entrance-channel complex of the gas-phase WH2Cl4 + AlH3 → WH3Cl3 + AlH2Cl exchange reaction, singlet state by ωB97X-D3(BJ) → separation of the aluminum and chlorine atoms between which the reaction forms a bond 3.43 Å, Al-Cl Mayer bond order (bond formed by the reaction) 0.00
transition state of the gas-phase ligand exchange RhCl3 + Al(N(CH3)2)3 → Rh(N(CH3)2)Cl2 + Al(N(CH3)2)2Cl, reaction step 2 of 2 on the singlet potential energy surface by ωB97X-D3(BJ) (remark: spin-contaminated) → separation of the aluminum and chlorine atoms between which the reaction forms a bond 2.18 Å, Al-Cl Mayer bond order (bond formed by the reaction) 0.79
product complex for the gas-phase ligand-exchange reaction Ti(CH3)2Cl2 + Al(CH3)3 → Ti(CH3)3Cl + Al(CH3)2Cl, singlet state by ωB97X-D3(BJ) → separation of the aluminum and chlorine atoms between which the reaction forms a bond 2.26 Å, Al-Cl Mayer bond order (bond formed by the reaction) 0.65